First-principles data

[r²SCAN] TeSO5 [P-1], (101) surface: surface energy = 0.20 J/m²
[r²SCAN] sapphire (aluminium oxide), fluorine in an interstitial position (F_{i}): volume that one added F atom takes up = 10.1 Å³, change of the cell's net moment with one F atom added = 1 μB
[r²SCAN] Th3Pd12Hg [#123]: volume = 17.9 Å³ per atom
[r2SCAN+rVV10] CsIr2In9 [#191]: share of the equilibrium shape on {0001} = 1.3 %
[r²SCAN] NiRuCuSi [F-43m]: formation energy = -0.29 eV per atom
[r²SCAN] Zr3O3N2 [Cmcm]: magnetic moment = 0.00 μB per atom
[HSE] dicalcium stannide [#62]: calculated band gap = 0.39 eV; vs experiment: band gap 0.9 eV (PbCl2 type)
[GW (G0W0@r2SCAN)] TiNbSbO6 [#2], start: r²SCAN: calculated band gap = 3.93 eV